Computed values

HSE06 with spin–orbit coupling gives InAs/In0.8125Al0.125Ga0.0625As on GaSb(001) a conduction band step from InAs to In0.8125Al0.125Ga0.0625As of 0.160 eV, a valence band step from In0.8125Al0.125Ga0.0625As to InAs of 0.00790 eV, a computed band gap of InAs of 0.263 eV and a computed band gap of In0.8125Al0.125Ga0.0625As of 0.430 eV.
a dielectric-dependent hybrid with spin–orbit coupling predicts that β-AlxIn1−xGaO3 (x = 0.5)/β-Ga2O3 on β-Ga2O3(001) has a conduction band step from β-Al0.5In0.5GaO3 to β-Ga2O3 of 0.0594 eV, a computed band gap of β-Al0.5In0.5GaO3 of 4.81 eV and a computed band gap of β-Ga2O3 of 5.04 eV.